Calculated properties

1. chalcopyrite CdSnAs$_2$, elements: As and Cd: r2SCAN+rVV10 ΔE for the lowest-energy As↔Cd site swap 2.53 eV